First-principles data

DFT (r2SCAN) predicts that Mg7Ag5In [Imm2] has a per-atom electron population of the occupied Ag(4d) states of 9.9, a DOS-weighted average of E − E_F over occupied Ag 4d states of -5.44 eV, a per-atom electron population of the occupied In(5s) states of 1.6, a DOS-weighted average of E − E_F over occupied In 5s states of -5.65 eV, a per-atom electron population of the occupied In(5p) states of 3.5 and a DOS-weighted average of E − E_F over occupied In 5p states of -2.64 eV.
DFT (r2SCAN) predicts that Ni2ZnGa [P4/mmm] has an enthalpy of formation of -0.32 eV atom⁻¹.
DFT (r2SCAN) gives MgCd2ZnO4 [Imma] a per-atom electron population of the occupied Cd(4d) states of 9.9, a VBM-referenced center of mass of the occupied Cd 4d partial DOS of -7.15 eV, a per-atom electron population of the occupied Zn(3d) states of 9.9, a VBM-referenced center of mass of the occupied Zn 3d partial DOS of -4.81 eV, a per-atom electron population of the occupied O(2p) states of 5.4 and a VBM-referenced center of mass of the occupied O 2p partial DOS of -2.52 eV.
DFT (r2SCAN) predicts that CaEuTi2N4 [Pmm2] has a μ_0M of 0.74 T and a spin polarisation at the Fermi level of 82 %.
DFT (r2SCAN) predicts that ScRh2Si [I4/mmm] has an Im ε_inter at ħω = 0.5 eV of 13, an Im ε_inter at ħω = 0.75 eV of 10, an Im ε_inter at ħω = 1 eV of 11, an Im ε_inter at ħω = 1.25 eV of 13, an Im ε_inter at ħω = 1.5 eV of 14 and an Im ε_inter at ħω = 2 eV of 14.
r²SCAN+rVV10 predicts that Y5SbSe4 [Immm] has a position of the reflectivity dip of 540 nm and a reflectivity at the dip of 14 %.
DFT (r2SCAN) gives MgHfIn [P6_3/mmc] an average Bader charge of Mg of 1.51 e, an average Bader charge of Hf of 0.53 e and an average Bader charge of In of -2.04 e.
r²SCAN + spin-orbit coupling predicts that C10H12Cl2O4 [P21/c] has a bandgap (r2SCAN, SOC included) of 2.77 eV.
r²SCAN+rVV10 predicts that gray As has an absorption cross section per particle volume (C_abs/V) for a small sphere immersed in water, 400 to 700 nm of 7.9 μm²/μm³ and an absorption cross section per particle volume (C_abs/V) for a small sphere immersed in water, 700 to 1350 nm of 3.7 μm²/μm³.
r²SCAN+U shifted to the HSE06 gap gives AcMnO4 [I4_1/amd] a photon energy hν at the 1 per micron onset of direct absorption of 3.13 eV, a computed absorption edge offset above E_g of 0.10 eV, a photon energy hν at the 10 per micron onset of direct absorption of 3.13 eV, an α at 589 nm (direct transitions only) of 0.00 per μm and an ideal solar conversion efficiency of a 0.5 micron thick PV cell without phonon-assisted absorption of 3.0 %.
DFT (r2SCAN) gives Ru2Zn6Ge [C2/m] a real part of the dielectric constant at a wavelength of 633 nm of 6.0 and an imaginary permittivity ε″ at 633 nm of 18.
r²SCAN+rVV10 gives K4Y3US8 [R-3m] an electron eff. mass (ab plane) of 0.55 m₀ and an electron m* (∥ c) of 0.79 m₀.
DFT (r2SCAN) gives Sr2Zn7In [P-4m2] (remark: metallic, and in good metals electrons carry most of the heat) a bulk-to-shear modulus ratio of 2.09, a longitudinal speed of sound of 3.88 km/s, a transverse elastic wave velocity v_t of 2.10 km/s, a v_m of 2.34 km/s, a θ_D of 253 K and a theoretical minimum κ_L of 0.59 W m⁻¹ K⁻¹.
DFT (r2SCAN) predicts that NdCu4Ag [F-43m] has a zz component of the Nd electric-field-gradient tensor in its principal axis system of 0.00 ×10²¹ V/m², a zz component of the Cu electric-field-gradient tensor in its principal axis system of -3.78 ×10²¹ V/m², a Cu-site field-gradient asymmetry parameter of 0.00, a size of the Cu NMR quadrupolar coupling C_Q of 20.1 MHz, a highest-frequency Cu NQR line of 10.1 MHz and a zz component of the Ag electric-field-gradient tensor in its principal axis system of 0.00 ×10²¹ V/m².
DFT (r2SCAN) predicts that TiCr2Ni9 [P4/mmm] has a real part of the dielectric constant at a wavelength of 633 nm of 1.5 and an imaginary permittivity ε″ at 633 nm of 43.
DFT (r2SCAN) predicts that Sr5Pt2Ag [I4/mcm] has a CIELAB lightness of 78, an a* value of -4, a color parameter b* of 14 and a metric chroma C*_ab of 14.